Simulation summary

formula, case, theory, remark, defect transition energy (+2/+1) measured upward from the top of the β-Ga₂O₃ valence band [eV]
oxygen vacancy near the a-Al₂O₃/β-Ga₂O₃(2̄01) interface, "d_int = 0.7 Å (in a-Al₂O₃, from interface #2)", DFT (r2SCAN), one site in one model; a metastable level in HSE06; a lower structure may be missing; the same calculation in HSE06 missed its lab check, 2.92